Formula, Space group, System, Functional, Remark, Volume [Å³ per atom]
CuAlTe2, "Pm, #6", under 1.5 GPa pressure, HSE06+D3, doubtful, 24.8
BaSr2Mg2O5, "C2/m, #12", -, DFT-r2SCAN, -, 14.9